Calculated properties

## Pt₅Ga₃ in Cmmm, No. 65
r²SCAN results
formation energy: -0.59 eV per atom

## Fe₃CoAl₄ in P4/mmm, No. 123, no spin
r²SCAN results
formation energy: -0.19 eV per atom